According to LDA, a (010) slab of monoclinic zirconium(IV) oxide (10.4 Å thick film) (remark: doubtful: the cell's symmetry or starting geometry may have kept it from a lower structure) has an electron affinity χ of 1.7 eV. Experiment gives ZrO2 (phase not stated) an electron affinity of 2.4 eV.

At the PBEsol level, a (001) slab of lithium hexafluorotitanate (Li2TiF6) in No. 136 (4.5 Å thick film) shows an electron affinity χ of 3.6 eV.

At the HSE06 level, a (001) film of Sc2SnO5 (about 10 Å thick (on the ordered crystal's own axes)) shows an electron affinity χ of 1.7 eV.

At the PBE level, the (11-20) surface of CaCdGeP2 in P63mc (7.9 Å film) shows an electron affinity χ of 4.5 eV.